First-principles data

With r²SCAN, we obtain for trigonal yttrium scandium aluminum nitride (YSc4AlN6) (P3m1) an average volume per atom of 11 Å3/atom.
Calculations on orthorhombic Cu2ZnGeTe4 (Fmm2) with PBEsol yield an average volume per atom of 27 Å3/atom.
With PBEsol+DMFT, we obtain for trigonal intermetallic Cu5Co7 (P3m1) (on the lattice of Rh5Co7) a calculated electronic band gap of 0.0 eV.
Calculations on hexagonal platinum germanide (Pt2Ge) (P63/mmc) with r²SCAN yield a ΔE_f of -0.2 eV/atom.